DD-PBE0 on HSE06 geometries run on cubic diamond (carbon), vacancy–O complex (VC–OC), charge +1, spin 1/2, about Cs symmetry, nucleus: C with 4 C at 1.54 to 1.56 Å, 2.43 Å from the atom with the most spin, mean of 2 alike (remark: may be spin-contaminated) finished: A_iso(¹³C) = 26.9 MHz, axial component b of the carbon-13 hyperfine tensor (A∥ = a + 2b) = 4.35 MHz, integrated spin magnetization in the atom's Voronoi volume = 0.033 electrons
HSE06 run on 3C-silicon carbide (F4̄3m), W replacing Si (WSi), 3C polytype, charge +1, spin 1/2, about D2d symmetry, nucleus: C with 4 Si at 1.88 to 1.89 Å, 3.63 Å from the atom with the most spin, mean of 4 alike finished: A_iso(¹³C) = -0.79 MHz, axial component b of the carbon-13 hyperfine tensor (A∥ = a + 2b) = 0.26 MHz, integrated spin magnetization in the atom's Voronoi volume = 0.000 electrons